Calculated properties

GaIn4P3As2 (Cm), P_As^{0} (next to 4 In), 30-atom cell, from the pure elements
functional: r2SCAN
remark: doubtful: it includes the strain energy of another functional's geometry
E_form: -0.07 eV

ZnCdMg2O4 (P3m1), Mg_Cd^{0}, 32-atom cell, from the pure elements
functional: PET-OMat-S (machine-learned potential)
E_form: -3.41 eV

post-perovskite IrCaO3, Vac_O^{0} (4-fold site), 30-atom cell, from the pure elements
functional: SevenNet-0 (machine-learned potential)
E_form: 3.13 eV

ZnCdTe2 (P-4m2), Vac_Cd^{0}, 32-atom cell, from the pure elements
functional: PBEsol
E_form: 2.32 eV

ZnNi4Zr (F-43m), Vac_Zr^{0}, 24-atom cell, from the pure elements
functional: PBEsol
E_form: 4.18 eV

Al2In3PAs4 (Cm), P_As^{0} (next to 4 In), 30-atom cell, from the pure elements
functional: PET-OMat-S (machine-learned potential)
E_form: -0.07 eV

GaAl3N4 (P-43m), neutral N vacancy, 32-atom cell, from the pure elements
functional: PBEsol+D3(BJ)
remark: doubtful: it includes the strain energy of another functional's geometry
E_form: 5.37 eV

BNbO4 (I41/amd), O_i^{0}, 36-atom cell, from the pure elements
functional: SevenNet-l3i5+D3(BJ) (machine-learned potential)
E_form: 2.65 eV